the reaction Co(CO)* → Co* + CO* on Al/Co-terminated CoAl(110) by harmonic transition-state theory on rev-vdW-DF2 (remark: this method missed its lab check on barriers; the program warned about an electronic state) -> log10(k$_{f}$/s⁻¹) at 200 °C 11.8, log10(k$_{f}$/s⁻¹) at 300 °C 11.9, log10(k$_{f}$/s⁻¹) at 400 °C 12.0, log10 of the reverse rate constant in s⁻¹ at 300 °C, per site at unit coverages 7.5
the CsCl-type RuAl(110) / 7.9 Cl atoms per nm² / CsCl-type RuAl(110) junction, listed from the bottom up, close-packed rows parallel by PBEsol + Landauer transport (remark: the same calculation in r2SCAN missed its lab check on sharp joins of pure metals; an idealized interface) -> RA 3.13 fΩ m², mean electron reflection probability 81.0 %, Landauer–Büttiker conductance per unit area 0.2589 ×10¹⁵ S/m²
H-covered 4H-SiC(0001) with bilayer steps, reaction H* + H* → H2(g) (recombinative desorption) at two neighbouring atoms of a step's edge (C-H and C-H), 2.62 nm² cell by HSE06-D3(BJ)//r²SCAN+rVV10 (remark: r2SCAN+rVV10 missed its lab check on barriers; a higher saddle may lie on the way; a spin crossing wasn't calculated; the saddle covers only part of the step) -> activation energy barrier (E$_{a}$) 4.75 eV
monoclinic HfO$_{2}$, substitutional Mo impurity at the Hf site (MoHf), charge +1, spin 1/2, about C1 symmetry, nucleus: Mo with 7 O at 1.89 to 2.26 Å, part of the defect and with the most spin by hybrid DFT (HSE06) (remark: transition-metal guests' couplings missed their lab check; the orbital term is left out, and may be large) -> isotropic ⁹⁵Mo hyperfine coupling a 86.8 MHz, axial ⁹⁵Mo hyperfine coupling b (A∥ = a + 2b) -36.0 MHz
freestanding (110)-oriented film of rocksalt ZnO (Fm-3m, 9 cation layers thick), clean surface by PBEsol on r²SCAN+rVV10 geometries (remark: not checked against measurements) -> surface energy (mean of both faces) 1.6 J/m2, energy relative to bulk wurtzite (P63mc) 513.2 meV per cation, energy of the crystal that it was cut from relative to the bulk wurtzite (P63mc) phase 226.5 meV per cation, magnitude of the vacuum-level step across the film 0.00 eV
GaAs (F-43m) with 6.25% of the Ga atoms replaced by Mg (1.4×10²¹ cm⁻³), periodic charge-neutral doping, pristine r2SCAN lattice constants by DFT (r2SCAN) (remark: the same calculation in HSE06 missed its lab check) -> relative spin-orbit correction to the hole conductivity mass (host bands held rigid, equal hole density) 17 %
the gas-phase reaction ZrF4(PMe3) → ZrF4 + PMe3 by a collision-limit estimate on r²SCAN-D4//PBE0-D3(BJ) (remark: not checked against measurements) -> common logarithm of an upper bound on the high-pressure-limit rate constant in s⁻¹ at 200 °C 8.6, common logarithm of an upper bound on the high-pressure-limit rate constant in s⁻¹ at 300 °C 10.2, common logarithm of an upper bound on the high-pressure-limit rate constant in s⁻¹ at 400 °C 11.3
Pca2_1 Hf$_{0.5}$Zr$_{0.5}$O$_{2}$ (010) slab in vacuum (8 cation layers), polar axis [001], Hf planes alternating with Zr planes, O → 2 F substitution at a coverage of 2 per 27 Å² on each surface by r²SCAN+rVV10 (remark: not checked against measurements) -> surface energy (mean of both faces, relative to the crystal and free HF and H2O at 0 K) -1.1 J/m2, energy above the monoclinic bulk (space group P21/c), with HF and H$_{2}$O referenced to the free molecules at 0 K -183.1 meV per cation, energy of the parent bulk crystal relative to the bulk monoclinic (P21/c) phase 38.7 meV per cation, formation energy of the F-substituted slab from the clean slab and HF with loss of H$_{2}$O, per O replaced by 2 F (negative if favourable) -2.713 eV, magnitude of the vacuum-level step across the film 0.00 eV, shift in bulk-based ionization potential from the bare-slab value (averaged over both surfaces) 0.13 eV
amorphous In-Zn oxide (In:Zn = 5:1), O atom (bonded to 4 In at 2.10 to 2.46 Å), defect-free, quenched sample 2 by HSE06 on r²SCAN geometries (remark: such values missed their lab check; a learned potential made the glass) -> ¹⁷O quadrupolar coupling constant C_Q -1.99 MHz
amorphous MoO$_{3}$ with 4.1 × 10¹⁴ OH/cm² (model of Mo native oxide), reaction HfCp2Me2 → HfC12H16* (in which its Hf-C bond parts; HfCp2Me2 = bis(cyclopentadienyl)dimethylhafnium), in-plane cell area 1.46 nm², pressure of the gas 10 Pa by transition-state theory on rev-vdW-DF2//r²SCAN+rVV10 (remark: this method missed its lab check on sticking probabilities; a spin crossing wasn't calculated; an upper limit; no saddle was found; one patch of a glass that a learned potential made) -> log10 γ (γ = reaction probability per collision) at 250 °C 0.0
amorphous gallium-zinc oxide (1:2 Ga:Zn), Zn atom (bonded to 4 O; 3.51 Å from the defect) at an O vacancy holding one H (charge -1; as H on metal; the missing O was bonded to 2 Ga and 1 Zn; nearest metals Zn at 1.6 Å, Ga at 1.8 Å, Zn at 3.0 Å, Ga at 3.2 Å and Zn at 3.3 Å) by DFT (r2SCAN) (remark: such values missed their lab check; a learned potential made the glass; metals trap two of the electrons, and in HSE06 such forms are almost never as stable as charge +1; the sign means little, as η is near 1) -> ⁶⁷Zn quadrupole coupling constant (C_Q) 22.4 MHz, EFG tensor asymmetry 1
gaseous MoCl3(NEtMe), name: trichloro(ethylmethylamido)molybdenum by ωB97M-V//ωB97X-D3(BJ) -> Mo 4d character of the excess-electron orbital in the relaxed anion 70 %, Cl 3p character of the excess-electron orbital in the relaxed anion 25 %, rms radius of the anion orbital holding the extra electron after geometry relaxation 1.7 angstrom
the Σ61 (11 1 0)[001] symmetric tilt grain boundary in bcc Ta by r²SCAN + Landauer transport (remark: this method missed its lab check) -> RA 0.324 fΩ m², mean electron reflection probability 36.4 %, Landauer–Büttiker conductance per unit area 1.125 ×10¹⁵ S/m²
gas-phase reaction La(NEtMe)3 → La(NEtMe)2 + NEtMe by r²SCAN-D4//PBE0-D3(BJ) (remark: not checked against measurements) -> BDE at 298 K 313.1 kJ mol⁻¹
bare Ru(0001), reaction HfCp(NMe2)3 → Hf(C5H5)(NMe2)2* + NMe2* (HfCp(NMe2)3 = (cyclopentadienyl)tris(dimethylamido)hafnium) at a full inhibitor layer of butanoic acid (bound by nPrCOOH → C4H7O2* + ½ H2; 6.3 per nm²), less one molecule per cell,, 1.57 nm² cell, gas at 10 Pa by transition-state theory on optB88-vdW//r²SCAN+rVV10 (remark: not checked against measurements; from a constrained structure, not a true saddle; with estimated vibrations) -> decadic logarithm of the rate coefficient in s⁻¹ for reaction out of the adsorbed state at 250 °C -47.7
rock salt Al0.83Sc0.17N with Lu on 8.33% of the cation sites, stress-free, one quasi-random Al36Sc8Lu4N48 cell by r²SCAN+rVV10 (remark: not checked against measurements) -> cell parameter a 4.199 angstrom
N$_{2}$H$_{4}$(a) + Cl(a) → NH$_{2}$NH(a) + HCl(a) step on a β-Mo$_{2}$N(001) slab with both Mo and N in the terminating layer by RPBE//rev-vdW-DF2 (remark: a lower minimum lies just before the saddle; no saddle, and the path may rise further) -> E$_{a}$ along the proposed path (from separately adsorbed reactants) 1.38 eV
Sn on O's site in free-standing monolayer SnO by r²SCAN+rVV10 with spin–orbit coupling (remark: such values missed their lab check) -> (-/2-) charge transition level above the VBM 2.68 eV, (-/2-) charge transition level below the CBM 0.73 eV, (-1/-2) transition level referenced to vacuum -3.18 eV
single-atom Au adsorbate on the S face of unsupported Janus 2H WSSe monolayer by dielectric-dependent range-separated hybrid r²SCAN (remark: such values missed their lab check) -> (+/0) charge transition level above the VBM 0.83 eV, (+/0) charge transition level below the CBM 1.93 eV, (+1/0) transition level referenced to vacuum -5.28 eV, (0/-) charge transition level above the VBM 2.48 eV, (0/-) charge transition level below the CBM 0.29 eV, (0/-1) transition level referenced to vacuum -3.64 eV
amorphous gallium-zinc oxide (1:1 Ga:Zn), Ga atom (neighbours O at 1.86, 1.90 and 1.92 Å; nearest metal Zn at 2.92 Å; 1.91 Å from the defect) with the most spin in its sphere at an O vacancy (charge +1; the missing O was bonded to 1 Ga and 3 Zn; nearest metals Ga at 1.9 Å, Zn at 2.5 Å, Zn at 2.6 Å, Zn at 2.7 Å and Ga at 3.6 Å) by HSE06 on r²SCAN geometries (remark: not checked against measurements; a learned potential made the glass; this method's Ga and In couplings were 30 to 70% too small in two measured radicals; the isotropic part lacks core polarization; this form is never the stable one in HSE06) -> isotropic component of the ⁶⁹Ga hyperfine coupling tensor 3303 MHz, ⁶⁹Ga principal hyperfine coupling (smallest in magnitude) 3225 MHz, principal ⁶⁹Ga HFCC (middle in magnitude) 3226 MHz, ⁶⁹Ga hyperfine principal value (largest in magnitude) 3458 MHz
gas-phase reaction ZrH(OMe)3 → ZrH(OMe)2 + OMe by CCSD(T)//PBE0-D3(BJ) (remark: not checked against measurements) -> BDE at 298 K 503.8 kJ mol⁻¹
amorphous phase of In-Ga-Zn-O with 3:1:2 cation stoichiometry, O atom (bonded to 4 In at 2.12 to 2.36 Å), sample 3, generated by quenching, no defect introduced by HSE06 on r²SCAN geometries (remark: such values missed their lab check; a learned potential made the glass) -> ¹⁷O quadrupolar coupling constant C_Q 3.12 MHz
first transition state in the aqueous cleavage of the Si-N bond of Si(NH2)2(OH)-NHSiH3 (a cluster model of silicon nitride) by water (helped by ethylenediamine), 3 further explicit waters, etchant at 1 mol/L, associative path; at this point: Si-O forms and H transfer by B3LYP-D4/C-PCM -> Si-N bond distance (bond to the leaving group) 1.745 angstrom, magnitude of the unstable-mode frequency 439 1/cm, bond-forming Si–O distance 1.986 angstrom, attack angle relative to the bond to the leaving group 87 deg
P substituting for Cu at the coincidence interface of Al-terminated θ-CuAl2(001) with two sheets of graphene, one solute atom per 1.08 nm², matched at 3:20 surface cells, rotated by 15°, graphene strained by 3.5% and -0.4% by r²SCAN+rVV10 (remark: not checked against measurements; an idealized interface, with no sites tried inside the graphene) -> free surface segregation energy, bulk CuAl$_{2}$ substitutional site → CuAl$_{2}$ fracture surface (negative when surface-bound) -1.11 eV